Computed values

Calculations on Ba2Pd6AlAs (R-3m) with WC yield a density of electronic states g(E) within roughly 0.4 eV on either side of the Fermi level of 0.379 states/eV per atom.
Calculations on Ni substituting for Pt in PtAg3 (Pm-3m) (1 in 8) with r2SCAN meta-GGA yield a density of electronic states g(E) within roughly 0.4 eV on either side of the Fermi level of 0.398 states/eV per atom.
With r2SCAN meta-GGA, we obtain for Ba2SrRuO6 (R-3, #148) (remark: not the ground state) a density of electronic states g(E) within roughly 0.4 eV on either side of the Fermi level of 0.350 states/eV per atom, a spin polarization near EF of 98.51 % and a maximum atom-resolved spin moment of 1.222 Bohr magnetons.
Calculations on the neutral Ni self-interstitial (Ni_{i}) in Pd3NiSe4 (P42/m, #84) (32-atom simulation cell) with v2-sregTM (remark: doubtful: the average over energy may be far from the value at the Fermi level itself, and can even change the other way) yield a density of electronic states g(E) within roughly 0.4 eV on either side of the Fermi level of 0.395 states/eV per atom.
With r2SCAN+SOC, we obtain for a Pd-for-Au substitution (Pd_{Au}) (next to 11 Au and 1 Ti) in TiAu8 (I4/mmm, #139) (1 out of 24) a density of electronic states g(E) within roughly 0.4 eV on either side of the Fermi level of 0.661 states/eV per atom.
With r2SCAN+SOC, we obtain for an In-for-Ge substitution (In_{Ge}) in Sr2Pt3Al4Ge (P-4m2, #115) (1 out of 4) a density of electronic states g(E) within roughly 0.4 eV on either side of the Fermi level of 0.456 states/eV per atom.
With r2SCAN meta-GGA, we obtain for TiCuAl2 (Cm, #8) a density of electronic states g(E) within roughly 0.4 eV on either side of the Fermi level of 0.609 states/eV per atom.
Calculations on a La-for-Ba substitution (La_{Ba}) in Ba2Pt4Ga3Sb (C222, #21) (1 out of 6) with DFT (PBEsol) yield a density of electronic states g(E) within roughly 0.4 eV on either side of the Fermi level of 0.423 states/eV per atom.
Calculations on a Cu-for-Au substitution (Cu_{Au}) in BaAu (Pnma, #62) (1 out of 16) with vdW-DF3-opt1 yield a density of electronic states g(E) within roughly 0.4 eV on either side of the Fermi level of 0.654 states/eV per atom.
With r2SCAN meta-GGA, we obtain for a neutral Ga-on-Sb antisite defect (Ga_{Sb}) in Ti7Nb3Ga3Sb3 (P-62m, #189) (32-atom simulation cell) a density of electronic states g(E) within roughly 0.4 eV on either side of the Fermi level of 0.786 states/eV per atom.
With AM05, we obtain for Ca2PtSi (P21/m) a density of electronic states g(E) within roughly 0.4 eV on either side of the Fermi level of 0.543 states/eV per atom.
Calculations on ScHf2Zn9 (C2/m) with HSE06 hybrid DFT yield a density of electronic states g(E) within roughly 0.4 eV on either side of the Fermi level of 0.500 states/eV per atom.